HSE06 (partly with r²SCAN force constants) + T-matrix and Boltzmann transport run on 3C-silicon carbide (space group F-43m), substitutional hafnium impurity at the carbon site (Hf_{C}), charge state +2, Hf relaxed off-center, resembling an interstitial–vacancy pair, free-carrier scattering neglected (remark: the same calculation in r2SCAN missed its lab check on dopants that give free carriers; the defect's scattering is probably a little low; may not be converged in the phonon mesh; from a small supercell, whose images affect the defect strongly) finished: phononic thermal conductivity at 300 K with 1 × 10¹⁷ defects per cubic centimeter = 532 W/m·K, 300 K lattice thermal conductivity at a defect density of 1E18 cm-3 = 478 W/m·K, κ_ph (T = 300 K, n_def = 1 × 10¹⁹ cm⁻³) = 314 W/m·K, κ_L at 300 K with 1 × 10²⁰ defects/cm³ = 118 W/m·K